Computed values

Compound & Space group & Case & Theory & Result \\
\hline
SnNaCsBr$_{4}$ & No. 11 & 119Sn nuclear gamma resonance (NGR) spectrum & r²SCAN+rVV10 & Sn isomer shift relative to CaSnO$_{3}$ or SnO$_{2}$ 4.02 mm/s; Mössbauer quadrupole splitting of tin 0.80 mm/s; V$_{zz}$(Sn) -9.65 ×10²¹ V/m²; (V$_{xx}$ − V$_{yy}$)/V$_{zz}$ at the Sn site 0.15 \\
Sn$_{2}$Pd$_{5}$La & No. 71 & 119Sn nuclear gamma resonance (NGR) spectrum & r2SCAN meta-GGA & Sn isomer shift relative to CaSnO$_{3}$ or SnO$_{2}$ 1.75 mm/s; Mössbauer quadrupole splitting of tin -1.20 mm/s; V$_{zz}$(Sn) 13.5 ×10²¹ V/m²; (V$_{xx}$ − V$_{yy}$)/V$_{zz}$ at the Sn site 0.65 \\
Sn$_{2}$Ni$_{5}$Sr & No. 71 & 119Sn nuclear gamma resonance (NGR) spectrum & r2SCAN meta-GGA & Sn isomer shift relative to CaSnO$_{3}$ or SnO$_{2}$ 1.75 mm/s; Mössbauer quadrupole splitting of tin 0.98 mm/s; V$_{zz}$(Sn) -11.0 ×10²¹ V/m²; (V$_{xx}$ − V$_{yy}$)/V$_{zz}$ at the Sn site 0.67 \\
SnTi$_{2}$Zn$_{2}$O$_{7}$ & No. 63 & 119Sn nuclear gamma resonance (NGR) spectrum & r2SCAN meta-GGA & Sn isomer shift relative to CaSnO$_{3}$ or SnO$_{2}$ 3.59 mm/s; Mössbauer quadrupole splitting of tin 1.27 mm/s; V$_{zz}$(Sn) -14.8 ×10²¹ V/m²; (V$_{xx}$ − V$_{yy}$)/V$_{zz}$ at the Sn site 0.41 \\
Sn$_{3}$AuLa$_{5}$ & No. 193 & 119Sn nuclear gamma resonance (NGR) spectrum & r2SCAN meta-GGA & Sn isomer shift relative to CaSnO$_{3}$ or SnO$_{2}$ 1.90 mm/s; Mössbauer quadrupole splitting of tin -0.66 mm/s; V$_{zz}$(Sn) 7.78 ×10²¹ V/m²; (V$_{xx}$ − V$_{yy}$)/V$_{zz}$ at the Sn site 0.39 \\
SnEuP & No. 129 & 119Sn nuclear gamma resonance (NGR) spectrum & r²SCAN+rVV10 & Sn isomer shift relative to CaSnO$_{3}$ or SnO$_{2}$ 2.23 mm/s; Mössbauer quadrupole splitting of tin 0.96 mm/s; V$_{zz}$(Sn) -11.6 ×10²¹ V/m²; (V$_{xx}$ − V$_{yy}$)/V$_{zz}$ at the Sn site 0.00 \\
Ti4Sn2CO & P-3m1 & 119Sn Mössbauer spectrum & r2SCAN meta-GGA & Sn isomer shift relative to CaSnO$_{3}$ or SnO$_{2}$ 2.02 mm/s; Mössbauer quadrupole splitting of tin 2.29 mm/s; V$_{zz}$(Sn) -27.6 ×10²¹ V/m²; (V$_{xx}$ − V$_{yy}$)/V$_{zz}$ at the Sn site 0.00 \\
EuSn2P2 & R-3m & 119Sn Mössbauer spectrum & r²SCAN+rVV10 & Sn isomer shift relative to CaSnO$_{3}$ or SnO$_{2}$ 2.76 mm/s; Mössbauer quadrupole splitting of tin 0.59 mm/s; V$_{zz}$(Sn) -7.09 ×10²¹ V/m²; (V$_{xx}$ − V$_{yy}$)/V$_{zz}$ at the Sn site 0.00 \\
Tl2In2SnCl6 & C2/m & 119Sn Mössbauer spectrum & r²SCAN+rVV10 & Sn isomer shift relative to CaSnO$_{3}$ or SnO$_{2}$ 4.38 mm/s; Mössbauer quadrupole splitting of tin -0.11 mm/s; V$_{zz}$(Sn) 1.31 ×10²¹ V/m²; (V$_{xx}$ − V$_{yy}$)/V$_{zz}$ at the Sn site 0.38 \\
Bi$_{2}$Sn$_{2}$Y$_{5}$ & No. 64 & 119Sn nuclear gamma resonance (NGR) spectrum & r²SCAN+rVV10 & Sn isomer shift relative to CaSnO$_{3}$ or SnO$_{2}$ 1.78 mm/s; Mössbauer quadrupole splitting of tin -0.81 mm/s; V$_{zz}$(Sn) 9.71 ×10²¹ V/m²; (V$_{xx}$ − V$_{yy}$)/V$_{zz}$ at the Sn site 0.06 \\
SnNTe & No. 14 & 119Sn nuclear gamma resonance (NGR) spectrum & r²SCAN+rVV10 & Sn isomer shift relative to CaSnO$_{3}$ or SnO$_{2}$ 3.44 mm/s; Mössbauer quadrupole splitting of tin 0.47 mm/s; V$_{zz}$(Sn) -5.64 ×10²¹ V/m²; (V$_{xx}$ − V$_{yy}$)/V$_{zz}$ at the Sn site 0.04 \\
Hf6SnBi & Pm-3 & 119Sn Mössbauer spectrum & r2SCAN meta-GGA & Sn isomer shift relative to CaSnO$_{3}$ or SnO$_{2}$ 1.42 mm/s; Mössbauer quadrupole splitting of tin 0.00 mm/s \\